DFT results

Te4O9 in R-3, rhombohedral, Ge substituting for Te (Ge_Te) (6-fold site), 1 out of 8
functional: rev-vdW-DF2
remark: doubtful: the moment doesn't fit the electron count, so bands are partly filled on this k-mesh
total magnetic moment per cell: 1.858 μ_B
maximum local spin moment: 0.135 μ_B

scheelite lutetium orthovanadate, Ba substituting for Lu (Ba_Lu), 1 out of 4
functional: r2SCAN+D3(BJ)-ATM
total magnetic moment per cell: 1 μ_B
maximum local spin moment: 0.274 μ_B

Zn2BiVO6 in P-1, triclinic, Ge substituting for Bi (Ge_Bi), 1 out of 4
functional: vdW-DF-cx
total magnetic moment per cell: 1 μ_B
maximum local spin moment: 0.492 μ_B

RaIn2P2 in P63/mmc, neutral In vacancy, 30-atom cell
functional: SCAN0
total magnetic moment per cell: 1 μ_B
maximum local spin moment: 0.128 μ_B

CoTeI, neutral I vacancy (V_I) in a sheet, calculated in a cell of 36 atoms
functional: PBEsol
total magnetic moment per cell: 1 μ_B
maximum local spin moment: 0.227 μ_B

NiSbO2 in C2221, orthorhombic, neutral Sb vacancy (V_Sb), calculated in a cell of 32 atoms
functional: r²SCAN
total magnetic moment per cell: 11 μ_B
maximum local spin moment: 1.522 μ_B

Ba3VO5 in I4/mcm, tetragonal, neutral Ba vacancy (Vac_Ba) (10-fold site), calculated in a cell of 36 atoms
functional: optPBE-vdW
total magnetic moment per cell: 1.995 μ_B
maximum local spin moment: 0.801 μ_B

HfGeN2O in Cm, monoclinic, Si substituting for N (Si_N) (next to 2 Ge and 1 Hf), 1 out of 14
functional: r2SCAN+rVV10
total magnetic moment per cell: 1 μ_B
maximum local spin moment: 0.349 μ_B

K2PuCl6 in C2/m, monoclinic, F substituting for Cl (F_Cl) (2-fold site), 1 out of 24
functional: LDA+U
total magnetic moment per cell: 16 μ_B
maximum local spin moment: 3.999 μ_B

silicon disulfide (SiS2) in P21/c, monoclinic, Mo substituting for Si (Mo_Si), 1 out of 12
functional: LDA
total magnetic moment per cell: 0.000 μ_B
maximum local spin moment: 0.000 μ_B

monoclinic AlNbO4 in C2/m, Mn substituting for Al, 1 in 6
functional: r²SCAN
total magnetic moment per cell: 4 μ_B
maximum local spin moment: 3.389 μ_B

Ruddlesden–Popper Sr3Ti2O7 in I4/mmm, P substituting for Ti, 1 in 8
functional: HSE06
remark: doubtful
total magnetic moment per cell: 0.000 μ_B
maximum local spin moment: 0.000 μ_B

beta′-molybdic oxide, Cu substituting for Mo (Cu_Mo) (site 2 of 2), 1 out of 8
functional: r²SCAN
total magnetic moment per cell: 5 μ_B
maximum local spin moment: 1.146 μ_B

GeSb2Te4 in R3m, Pd substituting for Ge, 1 in 7
functional: HSE06
total magnetic moment per cell: 2 μ_B
maximum local spin moment: 0.560 μ_B

La2NiPtO6 in C2/m, monoclinic, Al substituting for Ni (Al_Ni), 1 out of 4
functional: SOGGA
remark: not the ground state
total magnetic moment per cell: 5 μ_B
maximum local spin moment: 1.312 μ_B

calcium orthovanadate (Ca3V2O8) in C2/m, monoclinic, Te substituting for vanadium (Te_V), 1 out of 8
functional: r²SCAN
total magnetic moment per cell: 1 μ_B
maximum local spin moment: 0.315 μ_B